Q: What does DFT (PBE) give for IrPd (Pmmn) (2 + 2 superlattice)?
A: The electronic density of states near the Fermi level (within about 0.4 eV) is 1.138 states/eV per atom.

Task: estimate the LAK result for orthorhombic intermetallic PdPb4 (Ccce, No. 68).
Answer: electronic density of states near the Fermi level (within about 0.4 eV) 0.464 states/eV per atom